DFT results

formula, space group, system, method, remark, result
BaHgSe2, Pmc21, "Hg_Ba, site 2a at 0 0.39 0.32, in the growth that favours it most", r2SCAN+rVV10 with HSE06 band edges, -, formation energy with the Fermi level at midgap 0.99 eV
AlN, -, N_i–Sc_Al, DFT (r2SCAN), -, pair binding energy for (Sc_Al–N_i)²⁺ from Sc_Al⁰ + N_i²⁺ (energy cost of separating the pair) 0.14 eV; pair binding energy for (Sc_Al–N_i)¹⁺ from Sc_Al⁰ + N_i¹⁺ (energy cost of separating the pair) 0.11 eV; pair binding energy for (Sc_Al–N_i)⁰ from Sc_Al⁰ + N_i⁰ (energy cost of separating the pair) 0.61 eV; pair binding energy for (Sc_Al–N_i)¹⁻ from Sc_Al⁰ + N_i¹⁻ (energy cost of separating the pair) 0.68 eV; pair binding energy for (Sc_Al–N_i)³⁻ from Sc_Al⁰ + N_i³⁻ (energy cost of separating the pair) 0.89 eV
Sr4CaO5, I4/m, "F on O's site, site 2b at 0 0 0.5", r2SCAN with HSE06 band edges, further charges may be stable, (0/1+) donor level above the valence band 4.87 eV; (0/1+) donor level below the conduction band 0.02 eV
Na2MnGeO4, Pc, "(010) surface, ending in NaMnO over O, O and Ge", r2SCAN+U, -, mean in-plane tensile surface stress -0.2 N/m